{"formula": "Ti₂Zn₃", "sg": "I4/mmm, No. 139", "xc": "r2SCAN", "mean spins with what they induce (Ti) [μB]": 0.92}
{"formula": "Nb₂FeAu", "sg": "P4/mmm, No. 123", "xc": "r2SCAN", "mean spins with what they induce (Fe) [μB]": 1.87}
{"formula": "AgCl₂", "sg": "C2/m, No. 12", "xc": "r2SCAN+rVV10", "mean spins with what they induce (Ag) [μB]": 0.90}
{"formula": "LiY₂OsO₆", "sg": "P2₁/c, No. 14", "xc": "r2SCAN", "mean spins with what they induce (Os) [μB]": 3}
{"formula": "TlCaMnCl6", "sg": "P-3", "xc": "r2SCAN+U+rVV10", "mean spins with what they induce (Mn) [μB]": 5}
{"formula": "TlVCl3", "sg": "P63/mmc", "xc": "r2SCAN+U+rVV10", "mean spins with what they induce (V) [μB]": 3}
{"formula": "BaSrRhO₃", "sg": "C2/m, No. 12", "xc": "r2SCAN", "mean spins with what they induce (Rh) [μB]": 0.99}
{"formula": "NiPdAlF₆", "sg": "C2/c, No. 15", "xc": "r2SCAN+U", "mean spins with what they induce (Ni) [μB]": 2, "mean spins with what they induce (Pd) [μB]": 1}
{"formula": "CdCoP2O7", "sg": "P1", "xc": "r2SCAN+U", "mean spins with what they induce (Co) [μB]": 3}
{"formula": "NbMnAs", "sg": "Pnma", "xc": "r2SCAN", "mean spins with what they induce (Mn) [μB]": 2.71}
{"formula": "FeSeO₄", "sg": "Pmn2₁, No. 31", "xc": "r2SCAN+U", "mean spins with what they induce (Fe) [μB]": 4}
{"formula": "FeCr2O4", "sg": "Cmcm", "xc": "r2SCAN", "mean spins with what they induce (Fe) [μB]": 3.99, "mean spins with what they induce (Cr) [μB]": 2.92}
{"formula": "CoCr2Se4", "sg": "Fd-3m", "xc": "r2SCAN", "mean spins with what they induce (Co) [μB]": 2.75, "mean spins with what they induce (Cr) [μB]": 2.88}
{"formula": "K₃In₃RhO₈", "sg": "R3̄m, No. 166", "xc": "r2SCAN", "mean spins with what they induce (Rh) [μB]": 1}
{"formula": "Ba₂YPdO₆", "sg": "Fm3̄m, No. 225", "xc": "r2SCAN", "mean spins with what they induce (Pd) [μB]": 1}
{"formula": "Sc₆ReO₁₂", "sg": "R3̄, No. 148", "xc": "r2SCAN", "mean spins with what they induce (Re) [μB]": 1}
{"formula": "TlMgMnBr₅", "sg": "C2/c, No. 15", "xc": "r2SCAN+U+rVV10", "mean spins with what they induce (Mn) [μB]": 5}
{"formula": "C₁₀H₈CoN₂O₆V₂", "sg": "P1̄, No. 2", "xc": "r2SCAN+rVV10", "mean spins with what they induce (Co) [μB]": 3}
{"formula": "HoCoSi", "sg": "Pnma, No. 62", "xc": "r2SCAN", "remark": "With all its spins parallel, the crystal lies 29 meV per spin above this order in r2SCAN, which is far less than in the model. So its spins don't follow the model, and none of these values can be relied on", "mean spins with what they induce (Co) [μB]": 0.74}
{"formula": "PdTcF₆", "sg": "R3̄, No. 148", "xc": "r2SCAN", "mean spins with what they induce (Pd) [μB]": 2, "mean spins with what they induce (Tc) [μB]": 3}
{"formula": "BaNiPdO₄", "sg": "Imma, No. 74", "xc": "r2SCAN+U", "mean spins with what they induce (Ni) [μB]": 2}
{"formula": "CaIrO₃", "sg": "P6₃22, No. 182", "xc": "r2SCAN", "mean spins with what they induce (Ir) [μB]": 0.43}
{"formula": "Mg5CoO6", "sg": "C2/m", "xc": "r2SCAN+U", "mean spins with what they induce (Co) [μB]": 3}
{"formula": "V₆PtAs", "sg": "Pm3̄, No. 200", "xc": "r2SCAN", "mean spins with what they induce (V) [μB]": 0.66}
{"formula": "KCuMoCl6", "sg": "C2/c", "xc": "r2SCAN+U+rVV10", "mean spins with what they induce (Cu) [μB]": 1, "mean spins with what they induce (Mo) [μB]": 3}
{"formula": "Co₂Ta₉S₆", "sg": "P6̄2m, No. 189", "xc": "r2SCAN", "remark": "With all its spins parallel, the crystal lies 16 meV per spin above this order in r2SCAN, which is far less than in the model. So its spins don't follow the model, and none of these values can be relied on", "mean spins with what they induce (Co) [μB]": 0.69}
{"formula": "K₃MnBr₅", "sg": "I4/mcm, No. 140", "xc": "r2SCAN+U+rVV10", "mean spins with what they induce (Mn) [μB]": 5}
{"formula": "TiZn", "sg": "Pmma", "xc": "r2SCAN", "mean spins with what they induce (Ti) [μB]": 1.14}
{"formula": "K₃Fe₂Se₄", "sg": "Pnma, No. 62", "xc": "r2SCAN", "mean spins with what they induce (Fe) [μB]": 4.28}
{"formula": "NiTi₂O₂(PO₄)₂", "sg": "P2₁/c, No. 14", "xc": "r2SCAN+U", "mean spins with what they induce (Ni) [μB]": 2}
{"formula": "CuC₂O₂N₂H₁₀Cl₂", "sg": "P1̄, No. 2", "xc": "r2SCAN+rVV10", "mean spins with what they induce (Cu) [μB]": 1}
{"formula": "CuVP2S6", "sg": "P1", "xc": "r2SCAN+rVV10", "mean spins with what they induce (V) [μB]": 2}